Computed values

r2SCAN+rVV10 gives a slab model of the orthorhombic Pca21 HfO2 (111) surface (free-standing, 3 cation layers) (polar axis c, with 4 × (O replaced by 2 F) on each face per 45 Å² cell) (remark: not checked against measurements; it may have no barrier to the lower form; only metastable; the k-mesh can miss a band edge) an ionisation energy (polarization's positive face) of 9.56 eV, an ionisation energy (polarization's negative face) of 10.20 eV, an electron affinity (polarization's positive face) of 4.32 eV, an electron affinity (polarization's negative face) of 4.96 eV and a theoretical band gap (counting any surface states) of 5.2 eV. one-shot HSE06 on r2SCAN+rVV10 orbitals and geometries predicts that a slab model of the orthorhombic Pca21 Hf0.5Zr0.5O2 (001) surface (free-standing, 6 cation layers) (polar axis c, Hf and Zr in alternate planes, with 2 H2O taken up on each face per 26 Å² cell, faces named by its polarization as cut) (remark: not checked against measurements; the film left that phase as it relaxed, and what it became depends on the search; sensitive to the arrangement of H; the k-mesh can miss a band edge) has an ionisation energy (polarization's positive face) of 5.80 eV, an ionisation energy (polarization's negative face) of 6.23 eV, an electron affinity (polarization's positive face) of 0.60 eV and an electron affinity (polarization's negative face) of 1.03 eV.